Relaxed structures from a DFT study of the recoil ejection of Cl from the surface of initially bare NiAl(110), then modified (added Cl: 8.7 per nm²)

They can include metastable forms, forms that only their symmetry keeps from distorting, and reference structures, such as a clean host or a free molecule. Many lattices were held, and may come from another functional. Learned potentials proposed many of the starting structures, and made any amorphous part.

A slab (32 Al, 8 Cl and 32 Ni atoms), relaxed in r2SCAN with the first 32 atoms held:
72
Lattice="11.4299 0 0 -5.7149 8.0822 0 0 0 21.9" pbc="T T F"
Al 1.429 0 2
Al 4.286 0 2
Al 7.144 0 2
Al 10.001 0 2
Ni 0 2.021 2
Ni 2.857 2.021 2
Ni 5.715 2.021 2
Ni 8.572 2.021 2
Al -1.429 4.041 2
Al 1.429 4.041 2
Al 4.286 4.041 2
Al 7.144 4.041 2
Ni -2.857 6.062 2
Ni 0 6.062 2
Ni 2.857 6.062 2
Ni 5.715 6.062 2
Ni 0 0 4.021
Ni 2.857 0 4.021
Ni 5.715 0 4.021
Ni 8.572 0 4.021
Al -1.429 2.021 4.021
Al 1.429 2.021 4.021
Al 4.286 2.021 4.021
Al 7.144 2.021 4.021
Ni -2.857 4.041 4.021
Ni 0 4.041 4.021
Ni 2.858 4.041 4.021
Ni 5.715 4.041 4.021
Al -4.286 6.062 4.021
Al -1.429 6.062 4.021
Al 1.429 6.062 4.021
Al 4.286 6.062 4.021
Al 1.429 0 5.987
Al 4.286 0 5.986
Al 7.144 0 5.987
Al 10.001 0 5.986
Al -1.429 4.041 5.986
Al 1.429 4.041 5.987
Al 4.286 4.041 5.986
Al 7.144 4.041 5.987
Ni 0.001 2.007 6.105
Ni 2.857 2.034 6.106
Ni 5.715 2.007 6.106
Ni 8.571 2.035 6.105
Ni 0.001 6.048 6.106
Ni 5.716 6.048 6.105
Ni -2.858 6.076 6.106
Ni 2.857 6.075 6.106
Ni -0.002 0.044 7.862
Ni 5.713 0.045 7.862
Ni 2.858 3.996 7.862
Ni 8.573 3.996 7.862
Ni -0.002 4.085 7.862
Ni 5.713 4.086 7.862
Ni -2.857 8.037 7.862
Ni 2.858 8.037 7.862
Al -1.429 2.021 8.167
Al 1.428 2.021 8.169
Al 4.286 2.021 8.169
Al 7.143 2.021 8.169
Al -4.286 6.062 8.169
Al -1.429 6.062 8.168
Al 1.429 6.062 8.169
Al 4.286 6.062 8.168
Cl 2.849 1.042 9.941
Cl 8.563 1.043 9.941
Cl -0.005 2.999 9.941
Cl 5.709 3 9.942
Cl -2.867 5.083 9.941
Cl 2.847 5.084 9.941
Cl -0.007 7.04 9.941
Cl 5.709 7.041 9.941
